First-principles data

Formula, Space group, System, Theory, Remark, Result
HfTi3Pd2, P4mm, -, DFT-HSE06, -, density of states within about 0.2 eV of the Fermi energy 0.511 states/eV per atom
Ta3W2, "I4/mmm, tetragonal", "neutral vacant Ta site (8-fold site), 25-atom cell, W-rich", DFT-PBEsol, -, E_form 5.04 eV
Y3PtGa3Sn2, P-62m, "(10-10) surface, 18.8 Å film", r2SCAN+SOC, -, electron work function 3.30 eV
KCd4P3, "R-3m, rhombohedral", "Cd-site Ga (3-fold site), 1 in 16", DFT-PBEsol, -, theoretical energy of the lowest unoccupied state relative to the highest occupied state 0.000 eV
CoAl3, P42/mnm, "(100) surface, 12.4 Å film", DFT-r2SCAN, -, average nearest-neighbor distance 2.348 Å; geometric slab thickness excluding atomic radii 10.90 Å; shortest nearest-neighbor distance 2.299 Å
Li2TeCl6, "P-31m, trigonal", -, SevenNet-0+D3(BJ) (machine-learned potential), without LO-TO splitting, maximum zone-center phonon frequency (no LO-TO splitting) 318 cm^-1
Mg2SeTe, R-3m, "(11-20) surface, 10.0 Å film", DFT (LDA), -, surface energy per unit area 0.82 J/m^2
CdAs2, "Pna21, orthorhombic", "(010) facet, 8.5 Å film", DFT-r2SCAN, -, electron work function 4.89 eV
HfZrTiPd4As4, Pm, "Sc substituting for Zr, 1 in 4", SG4, doubtful: it includes the strain energy of another functional's geometry, substitutional energy -0.19 eV
AcOH, "F-43m, cubic", "(110) facet, 10.3 Å film", DFT-r2SCAN, -, theoretical VBM–CBM gap 3.61 eV
K2TlPO4, "Imm2, orthorhombic", "(100) facet, 5.7 Å film", DFT-HSE06, -, average nearest-neighbor distance 1.894 Å; geometric slab thickness excluding atomic radii 3.790 Å; shortest nearest-neighbor distance 1.534 Å
Ta2W, "P-3m1, trigonal", "(11-20) facet, 9.1 Å film", DFT-HSE06, -, density of states within about 0.2 eV of the Fermi energy 0.775 states/eV per atom
PdCuZnAl, "P4mm, tetragonal", "(110) facet, 6.4 Å film", HISS, -, electron work function 4.68 eV
Sr4PbO5, "I4, tetragonal", "neutral Cu in an interstitial position, 30-atom cell, from the pure elements", DFT-HSE06, -, E_form 4.00 eV
ScTiCu4Al2, "P4/mmm, tetragonal", -, rev-vdW-DF2, -, density of states within about 0.4 eV of the Fermi energy 0.329 states/eV per atom
AlB2, "P6/mmm, hexagonal", "Al-site Cr, 4.17% Cr", DFT-HSE06, -, density of states within about 0.4 eV of the Fermi energy 0.117 states/eV per atom
Cs2GeCl4Br2, "I4/mmm, tetragonal", "(101) facet, 11.9 Å film", DFT (LDA), doubtful: it includes the strain energy of another functional's geometry, surface energy per unit area 0.11 J/m^2
SiS2, "P21/c, monoclinic", "S-site Bi (site 2 of 2), 1 in 24", HSE06+D3(BJ), -, theoretical max. energy gap near EF 1.506 eV; theoretical energy of the lowest unoccupied state relative to the highest occupied state 1.506 eV; total magnetization of the cell 1 μB; largest single-site spin moment (m_max) 0.325 μB
Ni9InSn2, "P4/mmm, tetragonal", "neutral vacant Sn site, 48-atom cell", DFT-PBEsol, -, density of states within about 0.4 eV of the Fermi energy 1.115 states/eV per atom; spin polarization around the Fermi energy -21.26 %; total magnetization of the cell 6.183 μB; largest single-site spin moment (m_max) 0.336 μB
LaIr4B4, P42/n, "(001) surface, 4.0 Å film", r2SCAN+SOC, -, electron work function 4.56 eV
InPb2I5, Fmmm, "neutral I vacancy (14-fold site), 32-atom cell", DD-RSH-CAM, -, theoretical max. energy gap near EF 2.171 eV; largest single-site spin moment (m_max) 0.127 μB
SrSbS2I, "P21/m, monoclinic", "(110) facet, 12.6 Å film", DFT-HSE06, "doubtful: the cells may differ in a second way, such as a distortion that only some of them made, so their differences needn't come from the stated change", surface energy per unit area 0.10 J/m^2
PbCdSe2, "P63mc, hexagonal", "(10-10) facet, 7.3 Å film", rev-vdW-DF2, -, E_vac − E_VBM 5.47 eV
KZn4P3, "R-3m, rhombohedral", "(11-20) facet, 6.0 Å film", DFT-HSE06, -, surface energy per unit area 0.56 J/m^2
MoRu2Al, "P4/mmm, tetragonal", "(110) facet, 4.2 Å film", PET-OMat-S (machine-learned potential), -, surface energy per unit area 2.39 J/m^2
PdAg2F5, C2/c, "(110) surface, 9.6 Å film", BLYP, doubtful: it includes the strain energy of another functional's geometry, surface energy per unit area 0.25 J/m^2
Ta11Nb, "Cmmm, orthorhombic", -, DFT-HSE06, -, density of states within about 0.4 eV of the Fermi energy 1.081 states/eV per atom
Ga2AlPSb2, "Cm, monoclinic", "Sb-site Ge, 1 in 10", DFT-PBEsol, doubtful, substitutional energy 0.44 eV
InGaB2As4, "P1, triclinic", "neutral Ga-on-In antisite, 32-atom cell, from the pure elements", DFT (LDA), doubtful: it includes the strain energy of another functional's geometry, E_form -0.47 eV
In2PAs, Cm, "(010) surface, 6.3 Å film", DFT (LDA), -, E_vac − E_VBM 5.22 eV
Li2CaMgCl6, "R3, rhombohedral", "Ca-site Zn, 1 in 4", M08-SO, -, theoretical max. energy gap near EF 8.633 eV; theoretical energy of the lowest unoccupied state relative to the highest occupied state 8.633 eV
Pb6S2SeTe3, "C2/m, monoclinic", "(010) facet, 13.2 Å film", HISS, -, theoretical minimum direct band gap 1.687 eV